When orthorhombic Ba$_2$SrGa$_2$ (Immm) is calculated with DFT (r2SCAN), the smallest gallium–gallium separation d$_{min}$ is 2.53 Å, the shortest Ba–Ga bond length is 3.46 Å and the shortest Sr–Ga bond length is 3.71 Å.
We ran hybrid DFT (HSE06) on cubic LiRaH$_3$ (Pm$\bar{3}$m) and found that its calculated E$_{gap}$ is 3.4 eV.
We ran r2SCAN+rVV10 shifted to the HSE06 gap on triclinic C$_{22}$H$_{25}$NO$_5$S (P1) and found that its direct absorption onset at α = 1 μm⁻¹ is 4.70 eV, its calculated absorption edge offset above E$_g$ is 0.00 eV, its direct absorption onset at α = 10 μm⁻¹ is 4.75 eV, its 589 nm absorption coefficient due to k-conserving transitions is 0.00 per μm and its ideal solar cell efficiency for a 0.5 μm thick absorber with direct absorption only is 0.0 %.
We ran DFT (r2SCAN) on hexagonal Hf$_2$VB$_6$ (P6/mmm) and found that its per-atom electron population of the occupied Hf(5d) states is 3.0, its centre of gravity of the occupied Hf 5d states with respect to the Fermi energy is -4.49 eV, its per-atom electron population of the occupied V(3d) states is 3.8, its centre of gravity of the occupied V 3d states with respect to the Fermi energy is -2.66 eV, its per-atom electron population of the occupied B(2p) states is 2.5 and its centre of gravity of the occupied B 2p states with respect to the Fermi energy is -5.45 eV.
When tetragonal DyZrSb (I4/mmm) is calculated with r2SCAN+rVV10, the maximum sphere-projected spin moment m$_s$ without 4f moments is 0.20 μB.
We ran DFT (r2SCAN) on rhombohedral La$_2$YIr$_9$ (R$\bar{3}$m) and found that its shear modulus is 53.8 GPa, its tensile modulus is 148 GPa, its Poisson ratio (ν) is 0.38, its mass per unit volume is 15.9 g/cm^3, its B is 204 GPa and its A^U is 2.8.
We ran DFT (r2SCAN) on trigonal TlHgGaF$_6$ (P312) and found that its shortest Ga–F bond length is 1.90 Å, its shortest Hg–F bond length is 2.31 Å and its shortest Tl–F bond length is 2.78 Å.
We ran hybrid DFT (HSE06) on triclinic CaH$_4$P$_2$O$_8$ (P$\bar{1}$) and found that its calculated minimum direct band gap is 7.02 eV and its calculated SOC-corrected band gap is 7.02 eV.
We ran r2SCAN+rVV10 shifted to the HSE06 gap on rhombohedral Pb$_9$As$_4$S$_{15}$ (R3m) and found that its n$_{⊥c}$ (λ = 589 nm) is 3.50 and its refractive index at 589 nm for light polarized along c is 3.54.
When tetragonal Y$_2$Au$_3$Ga$_4$Al (P$\bar{4}$m2) is calculated with DFT (r2SCAN), the resistivity–mean free path product along the worst axis is 20.1 ×10⁻¹⁶ Ω m².
When tetragonal LiBa$_4$CuO$_4$(CO$_3$)$_2$ (I$\bar{4}$2m) is calculated with DFT (r2SCAN), the effective mass of electrons is 2.20 mₑ.
When Sc3InO2 (Pmmn) is calculated with DFT (r2SCAN), the CIELAB lightness is 76, the a* coordinate in CIELAB color space is -3, the b* is -1 and the chroma C* is 3.
We ran hybrid DFT (HSE06) on cubic InPuF$_6$ (Fm$\bar{3}$m) and found that its calculated E$_{gap}$ is 3.5 eV.
We ran DFT (r2SCAN) on Zr3Ir2Zn3 (P-62m) and found that its mean atomic volume is 18 Å3/atom.
We ran r2SCAN+U on tetragonal Ba$_2$YFe$_3$O$_8$ (P4/mmm) and found that its per-atom electron population of the occupied Ba(5p) states is 5.9, its band center ε_5p − E$_{VBM}$ of occupied Ba states is -11.44 eV, its per-atom electron population of the occupied Y(4d) states is 1.2, its band center ε_4d − E$_{VBM}$ of occupied Y states is -4.21 eV, its per-atom electron population of the occupied Fe(3d) states is 5.7 and its band center ε_3d − E$_{VBM}$ of occupied Fe states is -6.19 eV.
We ran DFT (r2SCAN) on tetragonal Sr$_2$NiPd$_3$Sn$_4$ (P$\bar{4}$m2) and found that its formation energy from the elements is -0.6 eV/atom.